crystal & system & functional & Bader partial charge on the silicon atom [e] & displacement of the Si atom away from the surface [Å] & minimum bond length of the Si atom to the surface [Å] & number of bonds still linking the Si atom to the surface \\
\hline
α-cristobalite SiO2(101) with 4.9 F per nm² & top Si atom (originally bonded to 3 O and 1 F) carrying 1 I (the surface has 1 F fewer), 1.63 nm² cell & r²SCAN+rVV10 & 3.16 & 0.03 & 1.61 & 3 \\